Computed values

CuSc3Se7Si [No. 173] by N12 -> effective mass of electrons 0.59 m₀